## (100) tetragonal LiFeP surface [P4/nmm, tetragonal], thickness t = 3.6 Å
DFT (PBE) results
remark: doubtful
D(E) averaged from about 0.2 eV below to about 0.2 eV above E$_F$: 1.006 states/eV per atom

## TeSe3 [Im-3m]
r2SCAN meta-GGA results
heat of formation: 0.21 eV per atom